Calculated properties

Calculations on Pt4O4Se3S (P3m1) with DFT-LDA (remark: doubtful: it includes the strain energy of another functional's geometry) yield an enthalpy of mixing ΔH_mix from the P3m1 end members PtOSe and PtOS of -0.185 meV atom⁻¹.